Calculated properties

formula, symmetry, case, functional, vacuum work function [eV]
WNi3Zn2(101) surface, "P4/mmm, #123", t_film = 5.1 Å, r2SCAN+SOC, 4.37